Simulation summary

Task: estimate the rev-vdW-DF2 result for Rh5CuAl6 [Immm] (remark: doubtful: it includes the strain energy of another functional's geometry).
Answer: formation energy per atom -0.81 eV/atom

Q: What does r2SCAN+rVV10 give for ordered W3Se1.5S0.5 [Amm2, No. 38]?
A: The formation energy per atom is 0.12 eV/atom.

Q: What does PET-MAD-S 1.6 (machine-learned potential) give for Y8C3NSe4 [R-3m, No. 166]?
A: The formation energy per atom is -1.60 eV/atom.

Task: estimate the PET-OMat-S (machine-learned potential) result for Mg2ScSn3 [Cmmm, No. 65].
Answer: formation energy per atom -0.30 eV/atom

Q: What does LDA give for K2MoCl4Br2 [C2/m] (remark: doubtful: it includes the strain energy of another functional's geometry)?
A: The formation energy per atom is -1.52 eV/atom.

Q: What does GGA-PBEsol give for ordered Hf0.5Zr0.5Ge [Pmc21, No. 26]?
A: The formation energy per atom is -0.82 eV/atom.

Task: estimate the r²SCAN result for Cs2K2Na4Te3Se [Pm, No. 6].
Answer: formation energy per atom -1.23 eV/atom

Q: What does PET-OMAD-S (machine-learned potential) give for Y2Pt2Sn [P4/mbm]?
A: The formation energy per atom is -1.13 eV/atom.

Q: What does MACE-MPA-0 (machine-learned potential) give for ordered Ni3Si0.5Ge0.5 [Fm-3m, No. 225]?
A: The formation energy per atom is -0.35 eV/atom.

Q: What does rev-vdW-DF2 give for Y4AgZn [P4/mmm, No. 123] (remark: doubtful: it includes the strain energy of another functional's geometry)?
A: The formation energy per atom is -0.21 eV/atom.

Q: What does r²SCAN give for a sheet of Cu2MoSe4 [I-42m, No. 121] (1-layer slab) (remark: doubtful: it includes the strain energy of another functional's geometry)?
A: The formation energy per atom is -0.40 eV/atom.

Task: estimate the HSE result for Cu2Sn2AsP2Sb [C2, No. 5] (remark: doubtful: it includes the strain energy of another functional's geometry).
Answer: formation energy per atom 0.03 eV/atom